r2SCAN with HSE06 band edges gives Al on Ge's site in Li2SrGeS4 in I-42m (in the growth that favours it most) an energy of defect formation with the Fermi level at the gap centre of 0.10 eV.
r2SCAN with HSE06 band edges predicts that the point defect F(Se) in tetragonal Cu2ZnSnSe4 (CZTSe) in I-42m (at the chemical potential limit most favorable to the defect) (remark: further charges may be stable) has an energy of defect formation with the Fermi level at the gap centre of 1.32 eV.
r2SCAN with HSE06 band edges predicts that the point defect F(O) in monoclinic SrCa5O6 in C2/m (8j position, fractional coordinates 0.24, 0.33, 0.75, at the defect's most favourable allowed chemical potentials) has an energy of defect formation with the Fermi level at the gap centre of -0.79 eV.
r2SCAN with HSE06 band edges gives the point defect H(i) in defect-spinel aluminum sulfide (at the chemical potential limit most favorable to the defect) an energy of defect formation with the Fermi level at the gap centre of 0.95 eV.